{"compound": "praseodymium orthotantalate", "space_group": "P21/c", "system": "(100) surface", "method": "DFT-r2SCAN", "remark": "4f levels left out", "ionization potential [eV]": 6.09}
{"compound": "AlY2Se", "space_group": "Cmcm", "method": "TASK", "calculated band gap [eV]": 0.00}
{"compound": "MoTi3B4", "space_group": "Amm2", "method": "DFT-r2SCAN", "volume [Å³ per atom]": 10.4}
{"compound": "Co4Fe5", "space_group": "I4/mmm", "system": "(301) surface", "method": "DFT-r2SCAN", "work function [eV]": 4.88}